* C segregated interstitially to the Σ9 (114)[1-10] STGB in bcc W, 0 K tensile test normal to the GB at fixed cross section, one C solute per 0.21 nm² of GB, bicrystal model with 34 sites, 4.5 Å smallest width and 13 Å GB spacing, elongation relative to the clean bicrystal, tension positive: DFT (PBEsol) normal component of stress at 16.5% extension 42.8 GPa
* Re substituting for Mo at the Σ9 (114)[1-10] symmetric tilt grain boundary in bcc Mo, 0 K tensile test normal to the GB at fixed cross section, one Re solute per 0.21 nm² of GB, bicrystal model with 36 sites, 4.5 Å smallest width and 14 Å GB spacing, elongation relative to the clean bicrystal, tension positive: DFT (PBEsol) normal component of stress at 0% extension 1.0 GPa, normal component of stress at 3% extension 11.6 GPa, normal component of stress at 6% extension 20.2 GPa, normal component of stress at 9% extension 27.0 GPa, normal component of stress at 12% extension 31.7 GPa, normal component of stress at 13.5% extension 33.2 GPa
* substitutionally Cd-doped Σ5 (210)[001] symmetric tilt GB in fcc Al, 0 K tensile test normal to the GB at fixed cross section, one Cd solute per 0.18 nm² of GB, bicrystal model with 32 sites, 4.0 Å smallest width and 15 Å GB spacing, elongation relative to the clean bicrystal, tension positive: RPBE normal component of stress at 0% extension -2.5 GPa, normal component of stress at 3% extension 0.6 GPa, normal component of stress at 6% extension 2.9 GPa, normal component of stress at 9% extension 4.6 GPa, normal component of stress at 12% extension 5.9 GPa, normal component of stress at 13.5% extension 6.1 GPa
* Se substituting for Cu at the Σ5 (310)[001] symmetric tilt grain boundary in fcc Cu, one Se atom per 0.20 nm² of boundary, pulled along its normal at 0 K with the lateral lattice held, 40-site bicrystal 3.6 Å across at its narrowest with boundaries 12 Å apart, strain counted from the clean bicrystal's length, tension positive: r2SCAN meta-GGA normal component of stress at 0% extension -4.4 GPa, normal component of stress at 3% extension 1.2 GPa, normal component of stress at 6% extension 5.8 GPa, normal component of stress at 9% extension 9.2 GPa, normal component of stress at 12% extension 11.3 GPa, normal component of stress at 12.75% extension 11.4 GPa
* substitutionally Th-doped Σ5 (210)[001] symmetric tilt GB in fcc Ir, 0 K tensile test normal to the GB at fixed cross section, one Th solute per 0.17 nm² of GB, bicrystal model with 30 sites, 3.9 Å smallest width and 13 Å GB spacing, elongation relative to the clean bicrystal, tension positive: RPBE normal component of stress at 0% extension -26.5 GPa, normal component of stress at 3% extension -11.0 GPa, normal component of stress at 6% extension 1.3 GPa, normal component of stress at 9% extension 10.5 GPa, normal component of stress at 12% extension 16.9 GPa, normal component of stress at 15% extension 20.8 GPa